Simulation summary

formula	space group	theory	remark	result
Al2SnO5	P-1, #2	r2SCAN meta-GGA	-	density 4.96 g/cm³; energy above competing phases 128 meV/atom; cohesive energy 5.72 eV/atom
Ba2Zn	I4/mmm, #139	vdW-DF3-opt2	-	formation energy -0.18 eV per atom
Mg2PN3	Cmc21	phonons at Γ and the response to a field (r2SCAN)	-	static permittivity, as AMSET was given it 9.3; polar phonon's effective energy 90 meV
monoclinic BiScO3	-	HSE06 hybrid DFT	with a line 93% as strong at 288 cm⁻¹	frequency of the strongest infrared line in HSE06 343 cm⁻¹